{"compound": "Mo in place of one Al atom 2.2 Å below the Al/Ir-terminated IrAl(110) surface", "method": "rev-vdW-DF2", "height of Mo above the clean surface's top atoms [Å]": -2.06, "displacement of Mo from the lattice site [Å]": 0.18, "distance from Mo to the nearest Ir [Å]": 2.47, "distance from Mo to the nearest Al [Å]": 3.00, "Bader charge of Mo [e]": 1.06, "largest displacement of a host atom [Å]": 0.13}
{"compound": "Mo in place of one Ir atom 0.7 Å below the stepped Ir(211) surface", "method": "rev-vdW-DF2", "height of Mo above the clean surface's top atoms [Å]": -0.72, "displacement of Mo from the lattice site [Å]": 0.04, "distance from Mo to the nearest Ir [Å]": 2.61, "Bader charge of Mo [e]": 1.03, "largest displacement of a host atom [Å]": 0.05}
{"compound": "C54-TiSi2(111) slab with one Mo atom substituted at the Ti site 4.7 Å below its Si-terminated surface", "system": "shortest axis a, longest axis c", "method": "rev-vdW-DF2", "remark": "the clean surface is partly reconstructed", "height of Mo above the clean surface's top atoms [Å]": -4.70, "displacement of Mo from the lattice site [Å]": 0.02, "distance from Mo to the nearest Si [Å]": 2.54, "Bader charge of Mo [e]": 0.14, "largest displacement of a host atom [Å]": 0.05}
{"compound": "Mo in place of one Si atom 4.4 Å below the Si-terminated tetragonal WSi2(112) surface", "method": "rev-vdW-DF2", "height of Mo above the clean surface's top atoms [Å]": -3.75, "displacement of Mo from the lattice site [Å]": 0.66, "distance from Mo to the nearest W [Å]": 2.49, "distance from Mo to the nearest Si [Å]": 2.63, "Bader charge of Mo [e]": 0.29, "largest displacement of a host atom [Å]": 0.50}
{"compound": "Mo replacing one Rh atom at a depth of 3.3 Å in Si-terminated RhSi(011) (MnP structure)", "system": "axes chosen so that b < a < c", "method": "rev-vdW-DF2", "height of Mo above the clean surface's top atoms [Å]": -3.19, "displacement of Mo from the lattice site [Å]": 0.15, "distance from Mo to the nearest Si [Å]": 2.49, "distance from Mo to the nearest Rh [Å]": 2.84, "Bader charge of Mo [e]": 0.30, "largest displacement of a host atom [Å]": 0.10}
{"compound": "NbSi2(10-12) slab with one Mo atom substituted at the Nb site 1.2 Å below its Si-terminated surface", "method": "rev-vdW-DF2", "height of Mo above the clean surface's top atoms [Å]": -1.30, "displacement of Mo from the lattice site [Å]": 0.12, "distance from Mo to the nearest Si [Å]": 2.51, "Bader charge of Mo [e]": 0.20, "largest displacement of a host atom [Å]": 0.11}